SevenNet-l3i5 (machine-learned potential) gives Fe4Pt3Ni (I4/mmm) a V/N of 13.5 Å³ per atom.
rev-vdW-DF2 gives GeBr3 (R-3) an electron effective mass m* of 1.08 m₀.
v2-sregTM predicts that La2RhPt3Sn4 (P-4m2) (pressurized to 2 GPa) has a N(E) within ~0.2 eV of E_F of 0.634 states/eV per atom.
DFT-HSE06 gives Sr4ZnCdSi4O2S12 (P-4) (uniaxially strained by +3% along [100], zero transverse strain) a calculated band gap E_g of 4.18 eV.
MACE-MPA-0 (machine-learned potential) predicts that W5Mn3 (I4/mmm) has a V/N of 14.2 Å³ per atom.
HSEsol predicts that UAg2Si2 (I4/mmm) has a N(E) within ~0.2 eV of E_F of 0.268 states/eV per atom, a spin polarization around the Fermi energy of 34.25 % and a largest on-site spin moment of 2.600 Bohr magnetons.
DFT-r2SCAN gives Cs2AuBi (Cmcm) a formation energy of -0.55 eV/atom.
PET-OMat-S (machine-learned potential) gives V4Mo3Ni (P4/mmm) a G_H of 51.08 GPa, a Young's modulus (Voigt–Reuss–Hill average) of 141.6 GPa, a C11 of 319.2 GPa, a C12 of 165.5 GPa, a C13 of 141.1 GPa and a C33 of 322.9 GPa.